Calculated properties

[r²SCAN] B3 Ta1 Ti1 (#63), neutral Ta-site vacancy, 50-atom cell, chemical potentials of the pure elements: formation energy E_f = 4.83 eV